Calculated properties

La2Cr2CSi2 in I4/mmm, external pressure of 6 GPa / DFT-LDA / average volume per atom 16.0 Å³/atom
ordered ScAs0.125P0.375Sb0.5 in I4/mmm / PET-OMat-S (machine-learned potential) / average volume per atom 22.5 Å³/atom
intermetallic Au5Zn3 in P4/mmm, external pressure of 5 GPa / r2SCAN+D3(BJ)+SOC / average volume per atom 15.2 Å³/atom
intermetallic Ta2Hf5 in C2/m / r²SCAN / average volume per atom 21.0 Å³/atom